DFT results

Calculations on interstitial Ru in α-Al2O3 (R-3c) (charge -1, spin 1/2, about C1 symmetry, nucleus: O with 3 Al at 1.86 to 2.01 Å and 1 Ru at 2.01 Å, 2.01 Å from the atom with the most spin) with HSE06 (remark: this charge is never the stable one) yield a principal ¹⁷O hyperfine value (smallest in size) of 0.86 MHz, a principal ¹⁷O hyperfine value (middle in size) of 4.28 MHz, a principal ¹⁷O hyperfine value (largest in size) of -15.1 MHz and a core-polarization part of the isotropic ¹⁷O hyperfine coupling of 1.85 MHz.

Calculations on V_O + F near the interface of a-Al2O3 on a-SiO2 (a-SiO2 side of interface 1, d = 1.7 Å) with r2SCAN (remark: one site in one model; a metastable level in HSE06; includes a wider rearrangement of the stack; the same calculation in HSE06 missed its lab check) yield a transition level above valence band of amorphous Al2O3 (0/-1) of 2.52 eV.

Calculations on the etch step *GaF3 + HCl(g) → *GaF3-Cl + H (on 1 O), where Cl is shared with Ga (HCl splitting its H-Cl bond) on fluorinated β-Ga2O3(010) with surface densities of 2.9 nm⁻² terminal F and 8.7 nm⁻² bridging F (simulation cell of 1.37 nm²) with HSE06-D3(BJ)//r2SCAN+rVV10 (remark: not checked against measurements; the surface is metastable, as it has a lower form) yield an adsorption energy before reaction (negative if bound) of -0.62 eV and an energy of the same dissociation (from the separated reactants to its lowest product found, which may be bonded otherwise than in the equation) of -1.03 eV.

With r2SCAN on HSE06 geometries, we obtain for nickel substituting for aluminum in 2H-aluminum nitride (charge +1, spin 1, about C3v symmetry, nucleus: N with 1 Ni at 1.93 Å and 3 Al at 1.94 Å, 1.93 Å from the atom with the most spin) (remark: may be spin-contaminated) a quadrupole coupling eQVzz/h of ¹⁴N of 4.58 MHz and a net spin on the atom (in its Voronoi cell) of -0.074 electrons.